Formula, Method, Result
LuMg(111)/CoPt(101), r2SCAN+rVV10, work of separation W_sep 4.07 J m-2; shortest interfacial contact distance 2.63 Å; contact potential difference (CPD) -2.10 eV
GaAs(110)/NaInSe2(10-14), r2SCAN+rVV10, work of separation W_sep 0.527 J m-2; shortest interfacial contact distance 2.61 Å; interface dipole potential step ΔV 1.16 eV
GaAs0.6875P0.3125–In0.1875Al0.8125As0.25P0.75 heterointerface on GaAs(001), HSE06 with spin–orbit coupling, conduction band lineup (In0.1875Al0.8125As0.25P0.75 measured from GaAs0.6875P0.3125) -0.232 eV; valence band lineup (GaAs0.6875P0.3125 measured from In0.1875Al0.8125As0.25P0.75) 0.673 eV; calculated band gap Eg of GaAs0.6875P0.3125 1.55 eV; calculated band gap Eg of In0.1875Al0.8125As0.25P0.75 1.99 eV
cubic ZnS(110)/SnO2(100), r2SCAN+rVV10, work of separation W_sep 0.388 J m-2; shortest interfacial contact distance 2.03 Å; interface dipole potential step ΔV -0.374 eV